Calculated properties

With r²SCAN+rVV10, we obtain for Br4 Cl3 Rb8 (space group C2/m) an effective hole mass parallel to b of 3.4 m_0, a hole effective mass along a of 3.4 m_0 and an out-of-plane hole effective mass (⊥ ab) of 4.5 m_0.

Calculations on Fe1 Rb3 Se4 (space group C2) with r²SCAN+rVV10 yield a hole effective mass at 3° from the c axis of 1.6 m_0, an effective hole mass parallel to b of 3.6 m_0 and a hole eff. mass (3° from bc-plane normal) of 16 m_0.